DFT results

Calculations on monoclinic PtHfTeSe6 (space group Pm) with r2SCAN+rVV10 yield a density of 7.16 g/cm³, an energy above competing phases of 24 meV/atom and a cohesive energy of 4.15 eV/atom. Calculations on Hf4Zr3GeO16 (space group P-42m) with HSE06 yield a volume of 10.9 Å³/atom. With PBEsol+DMFT at 600 K with a fixed double counting, paramagnetic, we obtain for HfMoCo4ZnAl (space group P4/mmm) (double counting: fixed, bands: pbesol, kelvin: 600) a paramagnet's gap by DMFT of 0.0 eV, a mass enhancement by DMFT of 1.90, an electronic heat capacity coefficient γ by DMFT, per formula unit of 40.3 mJ/(mol K²), a paramagnet's largest lasting local moment along one axis by DMFT of 0.49 μB and a largest instantaneous local moment along one axis by DMFT of 1.75 μB. Calculations on monoclinic Ti2Si2O7 (space group P21/c) with r2SCAN+DMFT at 600 K, paramagnetic yield a largest instantaneous local moment along one axis by DMFT of 1.28 μB, a paramagnet's largest lasting local moment along one axis by DMFT of 0.99 μB and a gap of the paramagnet by DMFT of 2.5 eV. With r²SCAN, we obtain for rhombohedral calcium niobium oxide Ca3NbO6 (space group R-3) a tensile strain at the peak stress of 20 % and an ideal tensile strength along c of 15.9 GPa. Calculations on tetragonal lutetium cobalt carbide LuCoC (space group P4/nmm) with r²SCAN yield a shear modulus of 71 GPa and a Young's modulus of 179 GPa. With r²SCAN, we obtain for WNi3 (space group C2/m) a formation energy of -0.06 eV/atom. Calculations on trigonal TeS2 (space group P31) (no spin) with r2SCAN+rVV10 yield a volume of 28.0 Å³/atom.